DFT results

Within r2SCAN+rVV10, monoclinic Br2CdI2In2 (C2/m, monoclinic) is found to have an in-plane electron mass of 0.58 m0, an electron DOS effective mass of 1.3 m0, a conduction-band effective DOS at room temperature of 3.7e+19 per cm³, an energy offset of the second conduction band from the first of 1.02 eV, a mh of 1.1 m0 and an in-plane hole effective mass of 1.1 m0.

Within r2SCAN+rVV10, monoclinic GdPS3Se (P2_1/m, monoclinic) is found to have an in-plane electron mass of 0.99 m0, an electron DOS effective mass of 2.4 m0, a conduction-band effective DOS at room temperature of 9.1e+19 per cm³, a ΔE to next CB (same spin) of 0.20 eV, a mh of 0.75 m0 and an in-plane hole effective mass of 0.60 m0.

C2H7NaO4S2 (Pna21) was studied in r2SCAN+rVV10, where its in-plane electron mass equals 0.64 m0, its electron DOS effective mass equals 1.6 m0, its conduction-band effective DOS at room temperature equals 5.3e+19 per cm³, its energy offset of the second conduction band from the first equals 0.00 eV, its mh equals 5.5 m0 and its in-plane hole effective mass equals 3.8 m0.

C12H8N4O14Pr2 (C2/c) was studied in r2SCAN+rVV10, where its in-plane electron mass equals 9.0 m0, its electron DOS effective mass equals 7.3 m0, its conduction-band effective DOS at room temperature equals 4.9e+20 per cm³, its energy offset of the second conduction band from the first equals 0.00 eV, its mh equals 4.2 m0 and its in-plane hole effective mass equals 3.2 m0.

TbBiBr6 (C2) was studied in r2SCAN+rVV10, where its in-plane electron mass equals 2.5 m0, its electron DOS effective mass equals 4.5 m0, its conduction-band effective DOS at room temperature equals 2.4e+20 per cm³, its energy offset of the second conduction band from the first equals 0.04 eV, its mh equals 2.0 m0 and its in-plane hole effective mass equals 1.9 m0.

Within r2SCAN+rVV10, monoclinic C6H8I4N4Pb (C2/c, monoclinic) is found to have an in-plane electron mass of 4.4 m0, an electron DOS effective mass of 6.6 m0, a conduction-band effective DOS at room temperature of 4.3e+20 per cm³, an energy offset of the second conduction band from the first of 0.01 eV, a mh of 0.36 m0 and an in-plane hole effective mass of 0.24 m0.

monoclinic BrCl3Sc2 (C2/m, monoclinic) was studied in r2SCAN+rVV10, where its in-plane electron mass equals 1.7 m0, its electron DOS effective mass equals 7.7 m0, its conduction-band effective DOS at room temperature equals 5.4e+20 per cm³, its ΔE to next CB (same spin) equals 0.00 eV, its mh equals 4.4 m0 and its in-plane hole effective mass equals 3.9 m0.

monoclinic GaAlS3 (gallium aluminum sulfide) (C2/m, monoclinic) was studied in r2SCAN+rVV10, where its in-plane electron mass equals 0.76 m0, its electron DOS effective mass equals 2.6 m0, its conduction-band effective DOS at room temperature equals 1e+20 per cm³, its energy offset of the second conduction band from the first equals 0.23 eV, its mh equals 4.2 m0 and its in-plane hole effective mass equals 3.3 m0.

triclinic AgPdCl4 (silver palladium chloride) (P-1, triclinic) was studied in r2SCAN+rVV10, where its in-plane electron mass equals 4.2 m0, its electron DOS effective mass equals 8.6 m0, its conduction-band effective DOS at room temperature equals 6.3e+20 per cm³, its ΔE to next CB (same spin) equals 0.00 eV, its mh equals 5.0 m0 and its in-plane hole effective mass equals 3.6 m0.

Within r2SCAN+rVV10, TlBrCl4 (C2/c) is found to have an in-plane electron mass of 1.5 m0, an electron DOS effective mass of 1.3 m0, a conduction-band effective DOS at room temperature of 3.7e+19 per cm³, an energy offset of the second conduction band from the first of 0.35 eV, a mh of 3.5 m0 and an in-plane hole effective mass of 2.4 m0.

Within r2SCAN+rVV10, orthorhombic GeO3Tl2 (Cmc2_1, orthorhombic) is found to have an in-plane electron mass of 0.47 m0, an electron DOS effective mass of 0.40 m0, a conduction-band effective DOS at room temperature of 6.4e+18 per cm³, an energy offset of the second conduction band from the first of 0.38 eV, a mh of 1.6 m0 and an in-plane hole effective mass of 1.8 m0.

Y2NICl2 (C2/m) was studied in r2SCAN+rVV10, where its in-plane electron mass equals 1.6 m0, its electron DOS effective mass equals 4.7 m0, its conduction-band effective DOS at room temperature equals 2.6e+20 per cm³, its energy offset of the second conduction band from the first equals 1.15 eV, its mh equals 3.2 m0 and its in-plane hole effective mass equals 2.2 m0.